When Pr2MgCu6 in C2/m is calculated with a learned potential, at 300 K with vibrations, on a structure that the potential relaxed and DFT didn't, the vibrationally corrected equilibrium volume at 300 K (machine learning interatomic potential) is 17.14 Å³ per atom.
When the barium magnesium fluoride Ba2MgF6 in I4/mmm is calculated with r2SCAN meta-GGA, the shear modulus is 37 GPa and the E-modulus is 94 GPa.
When the thallium lead selenide Tl2PbSe2 in R-3m is calculated with r2SCAN+rVV10, the me* is 0.20 m_e.
When the lithium barium germanide LiBa2Ge3 in P6/mmm is calculated with r2SCAN meta-GGA, the mass density is 4.93 g/cm^3, the energy above the lowest-energy combination of other phases is 31 meV per atom, the cohesive energy per atom is 3.52 eV/atom and the DOS(EF) is 0.35 per eV per atom.
When the thorium silicide ThSi in Fm-3m is calculated with r2SCAN meta-GGA, the mass density is 7.79 g/cm^3, the energy above the lowest-energy combination of other phases is 12 meV per atom, the cohesive energy per atom is 6.01 eV/atom and the DOS(EF) is 0.27 per eV per atom. In the lab, ThSi (orthorhombic, Pnma) shows a density of 9.03 g/cm³ (theoretical density).
When KYTe2 in R-3m is calculated with r2SCAN+rVV10, the cell volume per atom is 35.0 Å³ per atom.
When the lutetium aluminum fluoride LuAlF6 in Fm-3m is calculated with r2SCAN meta-GGA, the cell volume per atom is 15.2 Å³ per atom.
We ran G0W0 with spin-orbit coupling on the lithium palladium hydride Li2PdH4 in I4/mmm and found that its calculated energy band gap is 3.01 eV.